Computed values

According to DFT-r2SCAN, Ba2PtIn3 (Cm) has a mass density of 7.35 g/cm³.
According to DFT-r2SCAN, the lanthanum cobalt bromide La₂Co₂Br (No. 187) has a mass density of 6.35 g/cm³, an E_compound − E_competing phases of -32 meV atom⁻¹, an energy of cohesion of 4.46 eV/atom and a density of states at the Fermi level of 0.58 per eV per atom.
According to DFT-r2SCAN, Y₂NiZn intermetallic (No. 38) has a mass density of 5.76 g/cm³, an E_compound − E_competing phases of 38 meV atom⁻¹, an energy of cohesion of 3.93 eV/atom and a density of states at the Fermi level of 0.85 per eV per atom.
At the r2SCAN+rVV10 level, Cu₂CdSiSeS₃ (No. 8) shows a mass density of 4.69 g/cm³, an E_compound − E_competing phases of 12 meV atom⁻¹ and an energy of cohesion of 3.88 eV/atom.
According to r2SCAN+U, the bismuth iron oxide Bi₂FeO₆ (No. 150) has a mass density of 8.12 g/cm³, an E_compound − E_competing phases of 36 meV atom⁻¹ and a density of states at the Fermi level of 0.06 per eV per atom.
According to r2SCAN+rVV10, Ga7AlAs8 (F-43m) has a mass density of 5.13 g/cm³, an E_compound − E_competing phases of 2 meV atom⁻¹ and an energy of cohesion of 3.55 eV/atom.
At the DFT-r2SCAN level, SrHfGeO₅ (No. 15) shows a mass density of 6.21 g/cm³, an E_compound − E_competing phases of -15 meV atom⁻¹ and an energy of cohesion of 6.29 eV/atom.
At the r2SCAN+rVV10 level, the gadolinium nickel silicide GdNiSi₃ (No. 65) shows a mass density of 6.10 g/cm³, an E_compound − E_competing phases of -10 meV atom⁻¹, an energy of cohesion of 5.44 eV/atom and a density of states at the Fermi level of 0.24 per eV per atom.
At the r2SCAN+rVV10 level, CdAlSbSe (Pmn21) shows a mass density of 4.95 g/cm³, an E_compound − E_competing phases of -12 meV atom⁻¹ and an energy of cohesion of 3.15 eV/atom.
At the optB86b-vdW level, the yttrium zinc telluride Y₂ZnTe (No. 166) shows a mass density of 5.74 g/cm³, an E_compound − E_competing phases of 79 meV atom⁻¹ and a density of states at the Fermi level of 0.71 per eV per atom.
According to DFT-r2SCAN, the strontium magnesium phosphide SrMg₂P₂ (No. 164) has a mass density of 2.83 g/cm³, an E_compound − E_competing phases of -126 meV atom⁻¹ and an energy of cohesion of 3.55 eV/atom.
At the DFT-r2SCAN level, Ce3Al (Pm-3m) shows a mass density of 6.97 g/cm³, an E_compound − E_competing phases of -16 meV atom⁻¹, an energy of cohesion of 4.11 eV/atom and a density of states at the Fermi level of 1.62 per eV per atom. In the lab, Ce3Al (hexagonal, P63/mmc) shows a density of 6.342 g/cm³ (X-ray density).